Simulation summary

CmHO (space group F-43m)
functional: r²SCAN
spacing between the uppermost valence band and the next one of like spin: 0.00 eV